DFT results

1. wurtzite AlN, Al-site Ir, ground-state configuration in each charge state: DD-r2SCAN (remark: not checked against measurements) (0/+1) charge transition level above the VBM 2.72 eV, pressure coefficient of ε(+1/0) − EV 8 meV/GPa, pressure coefficient of EC − ε(+1/0) 35 meV/GPa
2. orthorhombic HfZrO4 (Cmmm, orthorhombic), As interstitial: r2SCAN with HSE06 band edges (remark: a lower state may be missing; the carriers may be the host's own; a charge may not be stable; the host's gap may be too narrow; the carriers probably lie mostly on the host's atoms) (−5/−4) charge transition level above the VBM 4.91 eV, (−5/−4) charge transition level below the CBM 0.38 eV
3. a vacancy of Hf beside a vacancy of S in free-standing monolayer 1T-HfS2: r2SCAN+rVV10 (remark: one charge is never the lowest in HSE06 (negative U); such values missed their lab check) (+1/+2) charge transition level above the VBM 0.48 eV, (+1/+2) charge transition level below the CBM 1.15 eV, vacuum-referenced (+2/+1) charge transition level -6.23 eV, (0/+1) charge transition level above the VBM -0.12 eV, (0/+1) charge transition level below the CBM 1.74 eV, vacuum-referenced (+1/0) charge transition level -6.83 eV
4. interstitial O in amorphous In-Ga-Zn oxide (In:Ga:Zn = 2:1:2), at a site where it rests at charge 0 as a peroxide ion, with O bonded to Zn at 2.00 Å, In at 2.14 Å, and O bonded to Zn at 1.93 Å, In at 2.27 Å: r2SCAN meta-GGA (remark: a learned potential made the glass; not checked against measurements, and a related check on crystals missed; one site in one model) (−2/0) charge transition level above the VBM 0.98 eV
5. single O adatom on a suspended As monolayer with the buckled hexagonal structure: r2SCAN+rVV10 with spin–orbit coupling (remark: an unsure charge correction; such values missed their lab check) (−2/0) charge transition level above the VBM 2.43 eV, (−2/0) charge transition level below the CBM -0.64 eV, vacuum-referenced (0/-2) charge transition level -3.11 eV
6. cubic Y2O3 (Ia-3), interstitial N: HSE06 hybrid DFT (remark: a lower state may be missing; the guest may have taken a host atom's site; the host's gap may be too narrow; this method missed its lab check) (−3/−1) charge transition level above the VBM 3.54 eV, (−3/−1) charge transition level below the CBM 2.11 eV
7. rutile (TiO2), Ti-site Mg: HSE06 hybrid DFT (remark: the host's gap is unsure) (−2/0) charge transition level above the VBM 0.46 eV, (−2/0) charge transition level below the CBM 2.95 eV
8. Si on Ga's site in free-standing monolayer GaSe: r2SCAN+rVV10 (remark: one charge is never the lowest in HSE06 (negative U); such values missed their lab check) (0/+1) charge transition level above the VBM 1.88 eV, (0/+1) charge transition level below the CBM 0.71 eV, vacuum-referenced (+1/0) charge transition level -4.21 eV, (−1/0) charge transition level above the VBM 1.95 eV, (−1/0) charge transition level below the CBM 0.64 eV, vacuum-referenced (0/-1) charge transition level -4.13 eV
9. substitutional defect Se_S in an unsupported 1T-PtS2 sheet one monolayer thick: HSE06 hybrid DFT (remark: the defect holds the carrier little better than the perfect sheet does; such values missed their lab check) (0/+1) charge transition level above the VBM -0.32 eV, (0/+1) charge transition level below the CBM 3.01 eV, vacuum-referenced (+1/0) charge transition level -7.34 eV, (−1/0) charge transition level above the VBM 2.94 eV, (−1/0) charge transition level below the CBM -0.25 eV, vacuum-referenced (0/-1) charge transition level -4.08 eV
10. α-Al2O3, Al-site Ru, overall spin moment 1 μB when the defect charge is -4, 0 μB when it is -5: DD-r2SCAN (remark: one charge is never the lowest (negative U); an unsure charge correction) (−5/−4) charge transition level above the VBM 8.78 eV, (−5/−4) charge transition level below the CBM 1.37 eV
11. ferroelectric orthorhombic HfO2, Hf-site Mn: r2SCAN with HSE06 band edges (remark: less sure for a partly filled d or f shell; the host's gap may be too narrow; this method missed its lab check) (−1/0) charge transition level above the VBM 2.22 eV, (−1/0) charge transition level below the CBM 3.86 eV, (−2/−1) charge transition level above the VBM 3.00 eV, (−2/−1) charge transition level below the CBM 3.09 eV
12. beta-Ga2O3 (C2/m), interstitial As: HSE06 hybrid DFT (remark: a lower state may be missing; an unsure finite-size correction; the host's gap may be too narrow; this method missed its lab check) (+3/+5) charge transition level above the VBM 2.02 eV, (+3/+5) charge transition level below the CBM 2.21 eV